DFT results

[HSE06@PBE] (110) ordered Cs0.5Rb0.5Cl surface [P4/mmm], 10.1 Å thick film: calculated energy band gap = 5.82 eV
[HSE06@PBE] Hf2ZrSe6 [P-31m], sheet, 1 layer: electron affinity (EA) = 4.66 eV
[PBE+D3(BJ)] ordered SnS1.5Se0.5 [P3m1], vanadium substitutional on Sn (next to 3 S and 3 Se), 1/8 substitution (remark: doubtful: the moment doesn't fit the electron count, so bands are partly filled on this k-mesh): total spin moment per cell = 0.880 μB, largest atomic spin magnetic moment = 0.815 μB
[rVV10] ordered W0.5Mo0.5S0.75Se1.25 [P3m1], neutral Va_Se (site 1 of 5), 36-atom cell, chemical potentials of the pure elements: formation enthalpy = 2.63 eV
[PBEsol] Li4AgF5 [C2/m]: lattice parameter along the a axis = 9.564 Å, cell parameter along the b axis = 2.834 Å, lattice parameter c = 8.023 Å
[rev-vdW-DF2] WTiSe4 [Pmma]: average volume per atom = 21.7 Å³/atom
[WC] (100) ordered GaAs0.4Sb0.6 surface [Imm2], 6.3 Å thick film: calculated minimum direct band gap = 0.453 eV
[PBE] (100) ZrFePdSi2 surface [I-4m2], 7.7 Å thick film (remark: doubtful): DOS near E_F (about ±0.2 eV) = 0.867 states/eV per atom
[LDA] BaAu2O4 [I41/a], neutral Au vacancy, 28-atom cell: calculated largest spacing between adjacent energy levels near the Fermi level = 1.365 eV, calculated E_LUMO − E_HOMO = 0.000 eV
[vdW-DF2] (010) WMo2 surface [C2/m], 4.4 Å thick film: DOS near E_F (about ±0.2 eV) = 1.024 states/eV per atom
[PBE] (100) RhCuAl4 surface [I422], 12.0 Å thick film (remark: doubtful): specific surface energy = 1.62 J m-2
[PW91] TaSe2, Sb_Ta in a sheet, 25% Sb doping (remark: doubtful): DOS near E_F (about ±0.4 eV) = 0.443 states/eV per atom
[PBE] W2FeB2 [Immm], (100) surface, 6.3 Å film (remark: doubtful): WF = 4.67 eV
[PBEsol] TiZrCN [P4/mmm]: bulk modulus K = 257 GPa
[SCAN] tetragonal BaSnF4, two-dimensional structure, 2-layer slab: ionization energy = 5.91 eV
[HSEsol] GdYAl2O6 [R32] (remark: doubtful: the step to a band edge, which was taken from another method's bands, may not hold here): calculated energy band gap = 6.60 eV